With DFT (r2SCAN), we obtain for Ni4Al11 (space group P-1) a states at the Fermi level per eV per atom of its element (Ni 3d) of 0.33 and a states at the Fermi level per eV per atom of its element (Al 3p) of 0.19. With DFT (r2SCAN), we obtain for Al (aluminum) (space group R-3m) a states at the Fermi level per eV per atom of its element (Al 3p) of 0.24. Calculations on K2Al(IO3)6 (space group R-3) with DFT (r2SCAN) yield a states at the Fermi level per eV per atom of its element (Al 3p) of 0.009, a states at the Fermi level per eV per atom of its element (I 5p) of 0.083 and a states at the Fermi level per eV per atom of its element (O 2p) of 0.34. Calculations on YRuGa (space group Pnma) with DFT (r2SCAN) yield a states at the Fermi level per eV per atom of its element (Y 4d) of 0.66, a states at the Fermi level per eV per atom of its element (Ru 4d) of 0.81, a states at the Fermi level per eV per atom of its element (Ga 4s) of 0.047 and a states at the Fermi level per eV per atom of its element (Ga 4p) of 0.46.